Computed values

| Crystal | Symmetry | System | Functional | Remark | Result |
|---|---|---|---|---|---|
| Bi2 S4 Sn1 | Pnma | - | SCAN | - | magnetization M 0.00 Bohr magnetons per atom |
| CsTi4Ge2Si2Te4 | Cmm2 | spin-orbit: if heavy | the Boltzmann equation for a metal (r2SCAN, scaled by Ziman's formula, with PBEsol's spin-orbit correction) | - | Ziman resistivity ρe-ph at T = 77 K (r²SCAN plus SOC correction, if any) 3.23 micro-ohm cm |
| Mg1 O6 Sn1 Te1 | P312 | - | r2SCAN meta-GGA | - | formation energy per atom -1.76 eV atom⁻¹ |
| Mg2Pd | P6222 | (22-43) surface | r2SCAN meta-GGA | - | surface formation energy 0.99 J/m^2 |
| H4 Sc1 Ti1 | P4/mmm | (101) slab | r2SCAN meta-GGA | - | work function Φ 3.30 eV |
| Ag1 Te2 Y1 | P3m1 | - | HSE06 hybrid DFT | - | theoretical energy gap 1.79 eV |
| KMgSb | P4/nmm | - | r2SCAN+rVV10 | - | lattice contribution to the thermal conductivity along a at 300 K (Boltzmann transport, r2SCAN functional) 5.35 W/m·K; lattice thermal cond. κ_latt ∥ b (T = 300 K, r2SCAN, Boltzmann eq.) 5.35 W/m·K; lattice thermal conductivity κL in the c direction at 300 K from the phonon BTE with the r2SCAN functional 1.88 W/m·K; cutoff MFP giving half of the total lattice thermal conductivity at 300 K by the BTE with the r2SCAN meta-GGA 31.3 nm; mean κ_lat at 300 K with no phonon–isotope scattering (r2SCAN phonon BTE) 4.27 W/m·K; relative weight of four-phonon processes in the scattering of heat-conducting phonons at 300 K (r2SCAN Boltzmann transport) 10.3 % |
| Al1 B2 Nd1 O6 | R3̄ | - | r2SCAN meta-GGA | with a line 95% as strong at 980 cm⁻¹ | wavenumber of the most intense Raman band above 50 cm⁻¹ 390 1/cm |
| Ge1 S4 Si1 | I4̄ | - | r2SCAN meta-GGA | - | density 2.72 g/cm^3; signed distance to the hull of all other phases (positive above) 9 meV/atom; cohesive energy per atom 3.97 eV atom⁻¹ |
| In4 S3 Se1 | Pm | - | r2SCAN+rVV10 | - | highest AO figure of merit for longitudinal acoustic waves 501.20 10⁻¹⁵ s³/kg; largest Brillouin scattering figure of merit n⁷p²/ρv 6140.6 10⁻⁹ m² s/kg; pressure derivative of the average refractive index (dn/dP) 97.60 10⁻³ per GPa; maximum stress-optic constant C 52.48 per TPa |
| Al14 Ge1 Ta2 Zn3 | I4/mmm | - | r2SCAN meta-GGA | - | modulus of rigidity 50 GPa; Young's modulus E 130 GPa |
| Bi1 O4 Sc1 | Cmmm | (100) slab | r2SCAN meta-GGA | - | surface formation energy 0.71 J/m^2 |
| Mo1 O3 Sm1 | Cmcm | - | r2SCAN+U | - | density 7.83 g/cm^3; signed distance to the hull of all other phases (positive above) 37 meV/atom |
| Mo2 S1 Se3 | P6̄m2 | (0001) slab | r2SCAN+rVV10 | - | surface formation energy 0.20 J/m^2 |
| Cu2 Na1 Sb2 Sr1 | P3̄m1 | spin-orbit: if heavy | Ziman's formula (on r2SCAN's electron-phonon coupling, with PBEsol's spin-orbit correction) | - | phonon-limited TCR at 300 K (r2SCAN, including any SOC correction) 0.355 % per K |
| Ga2 In1 Mg1 | P4/mmm | (110) slab | r2SCAN meta-GGA | - | work function Φ 3.88 eV |
| Ca3 Sn1 Te4 | Pm3̄m | - | r2SCAN+rVV10 | - | modulus of rigidity 27 GPa; Young's modulus E 66 GPa |
| B1 Li1 Se2 | I4̄2d | - | r2SCAN+rVV10 | - | average volume per atom 17.6 A^3/atom |
| Ag1 Co2 Li1 O4 | P6₃/mmc | temperature: 300 | r2SCAN+U | - | maximum directional κL at 300 K from the r2SCAN+U phonon Boltzmann transport equation 49.11 W/m·K; directionally averaged isotopically pure lattice thermal conductivity κ_lat at 300 K from the Boltzmann transport equation with r²SCAN+U 37.20 W/m·K; Γ_4ph/Γ_total of heat-carrying phonons at 300 K (r2SCAN+U, BTE) 9.0 %; MFP above which phonons contribute half of κL at 300 K from the Boltzmann transport equation with r²SCAN+U 34.2 nm; a-axis lattice thermal conductivity κ_lat at 300 K (r2SCAN+U, phonon BTE) 49.11 W/m·K; lattice thermal conductivity along the b axis at 300 K (BTE, r2SCAN+U) 49.11 W/m·K |
| Ho6WO12 | R-3 | - | r2SCAN meta-GGA | - | modulus of rigidity 75 GPa; Young's modulus E 195 GPa |
| Bi2 O1 Sr3 | Pbam | temperature: 300, bands: hse06, doping: 20 | Boltzmann transport in two models of scattering (r2SCAN's bands fitted to HSE06's, with spin-orbit coupling) | - | dual-sign Seebeck coefficient at 300 K 38 μV/K |
| Al1 In1 Li2 | Pmma | (010) slab | r2SCAN meta-GGA | - | surface formation energy 0.72 J/m^2 |
| Se8 Ta5 | C2/m | - | r2SCAN+rVV10 | - | average volume per atom 20.9 A^3/atom |
| Ca4 S1 Sb2 | I4̄2d | - | r2SCAN+rVV10 | - | highest AO figure of merit for longitudinal acoustic waves 25.93 10⁻¹⁵ s³/kg; largest Brillouin scattering figure of merit n⁷p²/ρv 1563 10⁻⁹ m² s/kg; pressure derivative of the average refractive index (dn/dP) 19.19 10⁻³ per GPa; maximum stress-optic constant C 29.37 per TPa |
| Bi1 La2 O2 | Cmcm | temperature: 300, bands: hse06 | Boltzmann transport at a constant relaxation time (r2SCAN's bands fitted to HSE06's, with spin-orbit coupling) | - | thermopower of the undoped material at 300 K 94 μV/K |
| Hf1 In1 N2 | R3̄m | - | r2SCAN meta-GGA | - | largest site-resolved magnetic moment 0.10 Bohr magnetons; μ_0M_s 0.00 T; absolute value of the spin polarization at EF 0.00 %; energy advantage of parallel spin alignment over the best alternative arrangement -5.9 meV per magnetic atom |
| Be2 Mg1 S3 | Cmc2₁ | - | HSE06 hybrid DFT | - | theoretical smallest valence-to-conduction band separation at the same k-point 5.06 eV; density 2.30 g/cm^3; signed distance to the hull of all other phases (positive above) 39 meV/atom |
| Co4 Ga1 Mn1 Si1 V1 | I4₁md | - | r2SCAN meta-GGA | - | theoretical energy gap 0.00 eV |
| trirutile Cr₂MoO₆ | - | - | r2SCAN+U | - | largest site-resolved magnetic moment 2.36 Bohr magnetons; μ_0M_s 0.00 T; energy advantage of parallel spin alignment over the best alternative arrangement -9 meV per magnetic atom |
| Cu1 Ge1 | P6₃/mmc | - | r2SCAN meta-GGA | - | magnetization M 0.00 Bohr magnetons per atom |
| Al2 Ge2 Pm1 | P3̄m1 | - | phonons alone in r2SCAN, at 300 K | - | electron λ_mfp (300 K, r2SCAN) 9.5 nm |
| Cd2TaN3 | Cmc21 | - | r2SCAN meta-GGA | - | average volume per atom 15.4 A^3/atom |